r²SCAN+rVV10 predicts that Ba₂BiS₆Ta (C2/m, No. 12) has a hole effective mass at 22° from [101] of 1.1 m_0, a hole effective mass along the b axis of 1.2 m_0 and a hole effective mass at 12° from [101̄] of 1.8 m_0.
r²SCAN+rVV10 gives B2O3 (R-3c) a hole effective mass in the ab plane of 1.3 m_0.
r²SCAN+U gives NaMgFeF6 (P321) a hole effective mass in the ab plane of 26 m_0.
r²SCAN+rVV10 gives C₁₆H₃₂O₄ (P1̄, No. 2) a hole effective mass at 21° from [11̄1] of 11 m_0, a hole effective mass at 9° from [101̄] of 14 m_0 and a hole effective mass at 26° from [111] of 30 m_0.
r2SCAN predicts that CsPbRhF6 (Imma) has an effective mass of holes in the a direction of 1.9 m_0, an effective hole mass along the crystallographic c axis of 2.2 m_0 and a hole effective mass along the b axis of 2.4 m_0.
r²SCAN+U predicts that LiVO(PO4) (Pnma) has a hole effective mass along the b axis of 13 m_0.
r²SCAN+rVV10 predicts that AgBiKRb (Amm2, No. 38) has an effective mass of holes in the a direction of 2.2 m_0, an effective hole mass along the crystallographic c axis of 2.4 m_0 and a hole effective mass along the b axis of 3.2 m_0.
r²SCAN+rVV10 gives AgCl₈Cu₂Th (P1̄, No. 2) a hole effective mass at 12° from [11̄1] of 9.8 m_0, a hole effective mass at 20° from [111] of 23 m_0 and a hole effective mass at 4° from [101̄] of 50 m_0.
r²SCAN+U predicts that hexagonal DyMnO₃ (P6₃cm, No. 185) has a hole effective mass in the ab plane of 4.8 m_0 and an effective hole mass along the crystallographic c axis of 18 m_0.
r²SCAN+rVV10 gives (NH4)2OsBr6 (I4/mmm) a hole effective mass in the ab plane of 1.3 m_0.
r2SCAN predicts that AlBiO₃ (R3̄c, No. 167) has a hole effective mass in the ab plane of 1.2 m_0 and an effective hole mass along the crystallographic c axis of 0.87 m_0.
r²SCAN+U predicts that MnO₆V₂ (C2/c, No. 15) has a hole effective mass at 2° from [101̄] of 4.7 m_0, a hole effective mass along the b axis of 9.8 m_0 and a hole effective mass at 26° from the normal to the ab plane of 10 m_0.
r2SCAN gives MgMoN₂ (P6₃/mmc, No. 194) a hole effective mass in the ab plane of 0.34 m_0 and an effective hole mass along the crystallographic c axis of 1.1 m_0.
r²SCAN+rVV10 gives AmBrI (Pnma, No. 62) a hole effective mass along the b axis of 19 m_0 and an effective hole mass along the crystallographic c axis of 38 m_0.
r²SCAN+rVV10 gives CdGaSbTe (R3m) a hole effective mass in the ab plane of 0.25 m_0 and an effective hole mass along the crystallographic c axis of 1.0 m_0.
r2SCAN gives CaTi2F10 (C2) a hole mass 12° off the bc-plane normal of 9.7 m_0 and a hole effective mass along the b axis of 11 m_0.
r2SCAN predicts that BaO₃Te (P2₁/m, No. 11) has an effective mass of holes in the a direction of 0.64 m_0, a hole effective mass along the b axis of 6.0 m_0 and an effective mass of holes along c* of 11 m_0.
r²SCAN+rVV10 gives AgLaP₂Se₆ (P3̄1c, No. 163) a hole effective mass in the ab plane of 2.6 m_0 and an effective hole mass along the crystallographic c axis of 2.4 m_0.
r²SCAN+rVV10 gives AsHSr₂ (P2₁/c, No. 14) a hole effective mass at 14° from [101̄] of 0.45 m_0, a hole effective mass along the b axis of 0.77 m_0 and a hole effective mass at 16° from [101] of 4.1 m_0.
r2SCAN gives CsCF5 (Amm2) an effective hole mass along the crystallographic c axis of 2.7 m_0 and a hole effective mass along the b axis of 3.1 m_0.
r2SCAN gives AsFrO₄Sr (P2₁/m, No. 11) a hole effective mass along the b axis of 6.8 m_0 and a hole eff. mass (7° from a) of 13 m_0.
r²SCAN+rVV10 predicts that LaPu₂Te₆Tl₃ (C2/m, No. 12) has a hole effective mass at 6° from the normal to the ab plane of 0.62 m_0, a hole effective mass along the b axis of 0.68 m_0 and a hole eff. mass (6° from a) of 0.82 m_0.
r²SCAN+rVV10 gives Cl₆CsRb₅ (C2/m, No. 12) a hole effective mass at 13 degrees from the crystallographic c direction of 5.9 m_0, a hole effective mass along the b axis of 6.8 m_0 and a hole mass 13° off the bc-plane normal of 6.8 m_0.
r2SCAN predicts that orthorhombic perovskite NaO₃Sb has an effective mass of holes in the a direction of 3.0 m_0, a hole effective mass along the b axis of 4.6 m_0 and an effective hole mass along the crystallographic c axis of 4.9 m_0.